DFT results

Within DFT-r2SCAN, BiVO4 (C2) (remark: signs depend on the cell's orientation) is found to have a 63 component of the linear electro-optic tensor r of -0.35 pm/V and a 61 component of the linear electro-optic tensor r of 0.19 pm/V.